Computed values

formula & symmetry & system & expt. & method & remark & result \\
\hline
Cr2CoGa & Fm-3m & - & - & PET-OMat-S (machine-learned potential) & - & VRH shear modulus G 51.31 GPa; aggregate Young's modulus Y (VRH) 138.9 GPa; stiffness matrix element C11 176.3 GPa; stiffness matrix element C12 149.4 GPa; stiffness matrix element C44 114.5 GPa; VRH Poisson's ratio 0.354 \\
orthorhombic VMoTiN3 & Imm2 & at 3 GPa & - & WC & - & average DOS within approximately ±0.2 eV of the Fermi level 0.622 states/eV per atom \\
VSi5C6 & P3m1 & spins alternating (10-10) planes & - & DFT (PBEsol) & - & volume 10.5 A^3/atom \\
GaN & R-3m & - & GaN (P63mc): density 6.095 g/cm³ & r2SCAN meta-GGA & - & mass density 5.797 g/cc; avg. NN distance r_NN 1.755 angstrom; length of lattice vector a 3.161 angstrom; unit cell dimension c 16.64 angstrom; mean distance d_avg of the 4 nearest atoms from the N site 1.871 angstrom \\
PbGeO3 & Pm-3m & +2% uniaxial strain along [001] & PbGeO3 (phase not stated): optical gap 3.94 eV (powder, nanostructure, flower-like microstructures of nanorods 100-300 nm wide, optical absorption edge) & HSE06 hybrid DFT & - & theoretical VBM–CBM gap 0.76 eV \\
orthorhombic Al6Ir2Pt & Pmmm & -1% biaxial strain in the (001) plane & - & DFT (PBEsol) & - & volume 16.8 A^3/atom \\
inverse trirutile WCr2O6 & P42/mnm & spins alternating (100) planes & - & DFT (PBEsol) & - & magnetic moment 0.00 μ_B/atom \\
CsCl-type AuLi & - & +3% biaxial strain in the (111) plane, other dimensions held & - & DFT (PBE) & - & average DOS within approximately ±0.2 eV of the Fermi level 0.233 states/eV per atom; average electron speed at the Fermi level 11.12 10⁵ m/s \\
trigonal InAuSeTe & P3m1 & - & - & PBEsol+D3(BJ) & - & formation energy -0.06 eV atom⁻¹ \\
orthorhombic ZrHf3O8 & Amm2 & +1.8% shear strain between [010] and [100] & - & DFT (PBE) & - & theoretical smallest valence-to-conduction band gap at the same k-point 4.443 eV \\
trigonal Ca2NH & P-3m1 & -3% uniaxial strain along [0001], other dimensions held & - & DFT (PBEsol) & without LO-TO splitting & top zone-centre optical mode 810 cm^-1 \\
MgO & - & - & band gap 7.6 eV & GW (G0W0@PBE) & - & theoretical VBM–CBM gap 7.64 eV \\